Simulation summary

| Formula | Symmetry | Theory | Remark | Net magnetic moment [μB/atom] |
|---|---|---|---|---|
| K₃In₃Ge₁₂Si₈ | Pm3̄n, cubic | r²SCAN | - | 0.0 |
| ThNiZn₁₂ | Fm3̄c, cubic | LDA | - | 0.0 |
| CoNi₂Si₆ | C2/c, monoclinic | PBEsol | - | 0.0 |
| AgBiTe₃ | R3̄m, rhombohedral | r2SCAN+D4 | - | 0.0 |
| TbRe2 | P63/mmc | r²SCAN | 4f moments left out | 0.0 |
| SnSbTe3 | R-3 | HSE06 | - | 0.0 |
| LiAgGe | P6₃/mmc, hexagonal | PBEsol | - | 0.0 |
| Zr₃RuRhPtIn₃ | P6̄, hexagonal | LDA | - | 0.0 |
| Ti₁₆O₃₁ | Amm2, orthorhombic | r2SCAN+U | - | 0.0 |
| Sr2AlRhO6 | Fm-3m | r²SCAN | - | 0.0 |
| InSnTe2 | R-3m | r2SCAN+rVV10 | - | 0.0 |
| silver tantalate (AgTaO₃) | R3̄c, rhombohedral | MS2 | - | 0.0 |
| Sr4Ni3O9 | P321 | r2SCAN+U | the magnetic order is undecided | 0.0 |
| Hf₂V₃Si | R3̄m, rhombohedral | r²SCAN | - | 0.0 |
| Ag₃VSe₄ | P4̄3m, cubic | r²SCAN | - | 0.0 |
| molybdenum(VI) oxide (MoO₃) | Pmc2₁, orthorhombic | r²SCAN | - | 0.0 |